Simulation summary

* La$_4$Ag$_2$AuGa (R$\bar{3}$m, no. 166): DFT-r2SCAN E$_f$ -0.51 eV per atom
* VO (Pmmn): r²SCAN+U closest V–O contact distance 2.15 Å
* Ba$_2$CuMgSb$_2$F$_{14}$ (P$\bar{1}$, no. 2): DFT-r2SCAN volume per atom 15.2 A^3/atom
* Y$_2$MgPd$_5$Zn$_2$ (P4/mbm, no. 127): DFT-r2SCAN interband contribution to ε$_2$ at 3 eV 8.4, interband contribution to ε$_2$ at 5 eV 6.8
* Ba6Au5Ge (Cmmm): DFT-r2SCAN barium 5d density of states at the Fermi energy per eV per barium atom 1.01, gold 5d density of states at the Fermi energy per eV per gold atom 0.051, germanium 4s density of states at the Fermi energy per eV per germanium atom 0.025, germanium 4p density of states at the Fermi energy per eV per germanium atom 0.72
* Nb2MoCr (P4/mmm): DFT-r2SCAN E$_f$ 0.04 eV per atom
* ZrVMo$_{14}$ (Cmmm, no. 65): DFT-r2SCAN zirconium 4d density of states at the Fermi energy per eV per zirconium atom 0.25, vanadium 3d density of states at the Fermi energy per eV per vanadium atom 0.62, molybdenum 4d density of states at the Fermi energy per eV per molybdenum atom 0.44
* La$_6$TcO$_{12}$ (R$\bar{3}$, no. 148): DFT-r2SCAN electron mass m* in the basal (ab) plane 17 m_e, electron m* (∥ c) 9.6 m_e
* Y$_5$GeSe$_4$ (Immm, no. 71): DFT-r2SCAN (remark: metallic, and in good metals electrons carry most of the heat) bulk modulus divided by modulus of rigidity 1.69, longitudinal wave velocity 4.99 km/s, v$_t$ 2.87 km/s, average sound velocity 3.19 km/s, Debye temperature 328 K, minimum lattice thermal conductivity 0.71 W m⁻¹ K⁻¹
* Bi2MgVO6 (P21/c): r²SCAN+U Mg quadrupolar coupling constant C$_Q$ (absolute value) 6.69 MHz, highest ν$_{NQR}$(Mg) 1.94 MHz, principal EFG component V$_{zz}$ at the V site -1.60 ×10²¹ V/m², EFG asymmetry parameter η at the V site 0.93, V quadrupolar coupling constant C$_Q$ (absolute value) 2.01 MHz, highest ν$_{NQR}$(V) 0.391 MHz
* KNaPbCl6 (P-31c): r²SCAN+rVV10 Cl quadrupolar coupling constant C$_Q$ (absolute value) 37.3 MHz, highest ν$_{NQR}$(Cl) 18.7 MHz
* ScNiZn (Cmcm, no. 63): DFT-r2SCAN volume per atom 15.2 A^3/atom
* CaLa$_2$O$_2$ (I4/mmm, no. 139): DFT-HSE06 calculated band gap 0.00 eV
* InV(BF4)F2 (P1): r²SCAN+U+rVV10 conduction-band effective mass 1.00 m_e
* SrSiTeO6 (P312): DFT-r2SCAN conduction-band effective mass 0.57 m_e
* Y$_2$Rh$_2$Al (Immm, no. 71): DFT-r2SCAN (remark: metallic, and in good metals electrons carry most of the heat) bulk modulus divided by modulus of rigidity 3.23, longitudinal wave velocity 4.82 km/s, v$_t$ 2.26 km/s, average sound velocity 2.54 km/s, Debye temperature 278 K, minimum lattice thermal conductivity 0.70 W m⁻¹ K⁻¹